Compound	Case	Functional	Remark	Result
hydroxylated m-HfO2(-111) surface with terminal OH, bridging OH and H2O coverages of 2.3, 2.3 and 2.3 nm⁻²	surface O atom (bonded to H and Hf, and to Ti of the adsorbate; donating an H bond to O; 0.1 Å below the adsorbate-free surface's top heavy atom) beside the adsorbed product of the step O-H* + Ti(OiPr)4 → O-Ti(OiPr)3* + iPrOH, adsorption density 0.76 nm⁻²	HSE06 ΔSCF on r2SCAN+rVV10 geometries	its lab check passed, but had no case like this; the product may have lower forms	core-level O 1s binding energy (from the vacuum level of the adsorbate-free surface, calibrated to one measured line) 535.79 eV; core-level O 1s binding-energy shift (relative to the substrate's own line) 1.07 eV
fluorinated wurtzite ZnO(10-10) (F coverage 11.9 nm⁻²)	O atom (in C5H7O2; bonded to C, and to 2 Zn of the surface) of reacted acetylacetone (enol) (split into C5H7O2 (on Zn) and H (on O)), adsorption density 0.75 nm⁻²	r2SCAN ΔSCF on r2SCAN+rVV10 geometries	its lab check passed, but had no case like this; the surface is metastable, as it has a lower form; other products may be lower	core-level O 1s binding energy (from the vacuum level of the adsorbate-free surface, calibrated to one measured line) 538.10 eV; core-level O 1s binding-energy shift (relative to the substrate's own line) 0.93 eV; initial-state part of the O 1s shift (relative to the substrate's own line) 0.06 eV; final-state (screening) part of the O 1s shift (relative to the substrate's own line) 0.87 eV
α-cristobalite SiO2(101) with 4.9 single silanols per nm²	surface O atom (bonded to Si, and to Sn of the adsorbate; 0.4 Å below the adsorbate-free surface's top heavy atom) beside the adsorbed product of the step O-H* + Sn(tBu)(NMe2)3 → O-Sn(tBu)(NMe2)2* + HNMe2, coverage 0.61 per nm²	PBEsol ΔSCF on r2SCAN+rVV10 geometries	its lab check passed, but had no case like this; the product may have lower forms	core-level O 1s binding energy (from the vacuum level of the adsorbate-free surface, calibrated to one measured line) 536.80 eV; core-level O 1s binding-energy shift (relative to the substrate's own line) -1.14 eV
bare Ge(100), with buckled dimers (p(2×2))	O atom (bonded to C and Si, and to Ge of the surface) of intact adsorbed Si(OEt)4, coverage 0.78 per nm²	PBEsol ΔSCF on r2SCAN+rVV10 geometries	its lab check passed, but had no case like this	core-level O 1s binding energy (from the vacuum level of the adsorbate-free surface, calibrated to one measured line) 537.92 eV
OH-terminated anatase TiO2(001) (4.7 terminal OH nm⁻²)	surface O atom (bonded to Ti; accepting 2 H bonds from O; 0.2 Å below the adsorbate-free surface's top heavy atom) beside reacted 1,3-dimethylimidazol-2-ylidene (turned into C5H9N2 (with H from the slab, with no bond to the surface)), adsorption density 0.78 nm⁻²	r2SCAN ΔSCF on r2SCAN+rVV10 geometries	the real surface's full reconstruction is left out; other products may be lower	core-level O 1s binding energy (from the vacuum level of the adsorbate-free surface, calibrated to one measured line) 535.08 eV; core-level O 1s binding-energy shift (relative to the substrate's own line) -0.57 eV; initial-state part of the O 1s shift (relative to the substrate's own line) -0.84 eV; final-state (screening) part of the O 1s shift (relative to the substrate's own line) 0.27 eV
bare GaAs(110)	O atom (bonded to Ru, and to Ga of the surface; one of 2 alike) of intact adsorbed RuO4, coverage 0.74 per nm²	HSE06 ΔSCF on r2SCAN+rVV10 geometries	its lab check passed, but had no case like this; partly dissociated, with a bond stretched by over 18%; a bond of the surface opens	core-level O 1s binding energy (from the vacuum level of the adsorbate-free surface, calibrated to one measured line) 534.37 eV
amorphous Al2O3 with 7.2 OH per nm²	O atom (bonded to H and P; donating an H bond to O) of intact adsorbed BuPO3H2, coverage 0.45 per nm²	PBEsol ΔSCF on r2SCAN+rVV10 geometries	its lab check passed, but had no case like this; one small patch, and a learned potential made the glass; the surface is metastable, as it has a lower form	core-level O 1s binding energy (from the vacuum level of the adsorbate-free surface, calibrated to one measured line) 537.95 eV; core-level O 1s binding-energy shift (relative to the substrate's own line) 1.91 eV
pristine hexagonal La2O3(0001)	surface O atom (bonded to 3 La, and to Si of the adsorbate; 0.6 Å above the adsorbate-free surface's top heavy atom) beside reacted SiHCl3 (split into Cl2HSi (on La and O) and Cl (on La)), adsorption density 0.83 nm⁻²	HSE06 ΔSCF on r2SCAN+rVV10 geometries	its lab check passed, but had no case like this; other products may be lower; a little less sure, as it converged slowly	core-level O 1s binding energy (from the vacuum level of the adsorbate-free surface, calibrated to one measured line) 535.78 eV
Ir(111), with a quarter layer of O in fcc hollows (2×2)	surface O atom (bonded to Ir, and to C and Ir of the adsorbate; 0.8 Å above the adsorbate-free surface's top heavy atom) beside intact adsorbed (1,3-cyclohexadiene)(methylcyclopentadienyl)iridium, coverage 0.98 per nm²	r2SCAN ΔSCF on r2SCAN+rVV10 geometries	its lab check passed, but had no case like this; partly dissociated, with a bond stretched by over 18%; a bond of the surface opens	core-level O 1s binding energy (from the Fermi level, calibrated to one measured line) 530.59 eV
clean β-Si3N4(0001) surface	O atom (bonded to H and C, and to Si of the surface; donating an H bond to O) of intact adsorbed hexafluoroacetylacetone (enol), adsorption density 0.67 nm⁻²	HSE06 ΔSCF on r2SCAN+rVV10 geometries	its lab check passed, but had no case like this; the surface is metastable, as it has a lower form; at best metastable, as a reacted form is lower	core-level O 1s binding energy (from the vacuum level of the adsorbate-free surface, calibrated to one measured line) 540.07 eV
bixbyite (Ia-3) In2O3 with a hydroxylated (111) face carrying bridging OH at an areal density of 3.4 nm⁻²	surface O atom (bonded to H and In, and to Mg of the adsorbate; 0.7 Å above the adsorbate-free surface's top heavy atom) beside the adsorbed product of the step O-H* + MgCp2 → O-Mg(C5H5)* + CpH, adsorption density 0.56 nm⁻²	PBEsol ΔSCF on r2SCAN+rVV10 geometries	its lab check passed, but had no case like this; the product may have lower forms	core-level O 1s binding energy (from the vacuum level of the adsorbate-free surface, calibrated to one measured line) 535.81 eV; core-level O 1s binding-energy shift (relative to the substrate's own line) 1.75 eV
hydroxylated m-ZrO2(001) slab with 7.5 bridge-bonded OH per nm² of surface	surface O atom (bonded to 2 Zr, and to Hf of the adsorbate; 0.7 Å below the adsorbate-free surface's top heavy atom) beside the adsorbed product of the step O-Hf(C5H5)(NMe2)2* + H2O → O-Hf(C5H5)(NMe2)(OH)* + HNMe2 (earlier: HfCp(NMe2)3 binds at O-H and loses NMe2 as HNMe2), adsorption density 0.93 nm⁻²	HSE06 ΔSCF on r2SCAN+rVV10 geometries	its lab check passed, but had no case like this; the product may have lower forms	core-level O 1s binding energy (from the vacuum level of the adsorbate-free surface, calibrated to one measured line) 534.63 eV; core-level O 1s binding-energy shift (relative to the substrate's own line) -0.42 eV